Calculated properties

Crystal	Space group	System	Theory	Remark	Result
SiN2	Pa-3, cubic	+1.5% axial strain in the [110] direction	DFT (PBEsol)	-	total energy per atom referenced to zero strain 3.944 meV per atom; axial stress under uniaxial loading (tensile positive) 11.39 GPa
zinc lead phosphide ZnPbP2	I-42d, tetragonal	+3% isotropic strain within the (001) plane	PET-OMat-S+D3(BJ) (machine-learned potential)	-	volume 24.2 Å³ per atom
LaSc2NC2	P-3m1, trigonal	-	MACE-MPA-0 (machine-learned potential)	without LO-TO splitting	top zone-centre optical mode 468 cm-1
B2NP	P-4m2, tetragonal	-2% isotropic strain within the (001) plane	B3LYP	-	calculated Eg 2.18 eV
TiNbNi8Ga2	P-1	-	DFT-LDA	doubtful: the average over energy may be far from the value at the Fermi level itself, and can even change the other way	average DOS within approximately ±0.4 eV of the Fermi level 0.689 states/eV per atom
intermetallic Pd9Al2Cd	P-3m1, trigonal	-	HISS	-	volume 15.0 Å³ per atom
CaCdOSe	P63mc, hexagonal	-	r2SCAN meta-GGA	-	calculated Eg 1.63 eV
rubidium thallium potassium hydride Rb2TlKH4	Cmmm, orthorhombic	lattice parameters set to CsRb2KH4 values	HSE06 hybrid DFT	-	calculated direct band gap 2.999 eV